Simulation summary

* Cd2CrO4 (space group Pbam): PBE+U energy of formation -1.6 eV/atom
* ScGe₂TaO₆ (space group Pmm2): LDA (remark: doubtful: it includes the strain energy of another functional's geometry) energy of formation -2.5 eV/atom
* ordered Cs₀.₅Na₀.₅Au (space group P4/mmm): PBE energy of formation -0.3 eV/atom
* Sn3SiS8 (space group Immm): LDA (remark: doubtful: it includes the strain energy of another functional's geometry) energy of formation -0.3 eV/atom